Formula  Space group  System  Method  Mean outward shift of the defect site's first shell of neighbours [Å]  Largest shift of a host atom [Å]
L12 LaSn3  -  neutral lanthanum vacancy defect, periodic cell with 32 atoms  DFT (PBEsol)  -0.145  0.145
Zn2TiO4  P4122  neutral Ti vacancy, 28-atom cell  DFT (PBE)  0.275  0.410
monoclinic Ga2Al3Sb4As  #8  neutral antimony vacancy defect (site 2 of 4), periodic cell with 30 atoms  DFT (PBE)  -0.352  0.380
monoclinic ordered WSe0.25S1.75  #8  neutral sulfur vacancy defect (site 5 of 7), periodic cell with 24 atoms  r²SCAN+D3(BJ)  -0.046  0.056
RuCu2Al6  P-3m1  neutral Ru vacancy, 36-atom cell  DFT (r2SCAN)  0.014  0.053
γ-LiAlO2  -  neutral aluminum-on-lithium antisite defect, periodic cell with 32 atoms  DFT (PBEsol)  -0.086  0.445
cubic W3Re  #223  neutral tungsten vacancy defect, periodic cell with 32 atoms  DFT (PBEsol)  -0.038  0.141
orthorhombic ordered Zr0.25Ti0.75Si2  #38  neutral silicon vacancy defect (next to 4 Si and 4 Ti), periodic cell with 36 atoms  DFT (PBEsol)  -0.025  0.137
delta-MoN  #186  neutral molybdenum vacancy defect (site 1 of 2), periodic cell with 32 atoms  DFT (PBEsol)  -0.002  0.128
ScAlN2  Cmmm  neutral N vacancy (next to 2 Al and 4 Sc), under +1.6% of biaxial strain in the (110) plane ({100} on the underlying cubic axes), 32-atom cell  DFT (PBEsol)  0.060  0.121
tetragonal RuPd4AlI2  #139  neutral iodine vacancy defect, periodic cell with 32 atoms  PBE+D3(BJ)  -0.030  0.043
monoclinic MgZnAl4O8  #8  neutral oxygen vacancy defect (site 1 of 8), periodic cell with 28 atoms  DFT (PBE)  -0.010  0.167
rhombohedral HfZr3TiN5  #160  neutral nitrogen vacancy defect (site 1 of 5), periodic cell with 40 atoms  DFT-LDA  0.037  0.038
rhombohedral ordered PbSe0.5Te0.5  #166  neutral tellurium-on-selenium antisite defect, periodic cell with 28 atoms  DFT (PBEsol)  0.105  0.112
InAlSb2  Pmn21  neutral Sb-on-Al antisite, 32-atom cell  DFT (PBEsol)  0.252  0.317
NbW3Se8  Pmm2  neutral Se vacancy (site 2 of 4), 24-atom cell  PBE+D3(BJ)  -0.111  0.147